Simulation summary

| formula | system | functional | remark | forward barrier Ea,fwd, referenced to the adsorbed reactant [eV] |
|---|---|---|---|---|
| reaction Ir(acac)(CO)2* → Ir(CH3C(O)CC(CH3)O)(CO)2* + H* on Ir(211) precovered with 1.6 acac per nm² | 1.82 nm² cell, acac: acetylacetonate | r²SCAN+rVV10//rev-vdW-DF2 | the same calculation in rev-vdW-DF2 missed its lab check on clean surfaces' barriers; the layer rearranges into a higher form than its reference, and a lower one may exist; the layer has a lower arrangement that the search missed; the search may have missed a lower arrangement of the layer | 0.43 |
| the reaction RhF6* → RhF5* + F* on Rh(111) precovered with 6.0 NH per nm² | 1.01 nm² cell | r²SCAN+rVV10//rev-vdW-DF2 | the same calculation in rev-vdW-DF2 missed its lab check on clean surfaces' barriers; the energy of spin polarization is rev-vdW-DF2's; the layer rearranges into a higher form than its reference, and a lower one may exist; the slab's lower magnetic state isn't used | 0.58 |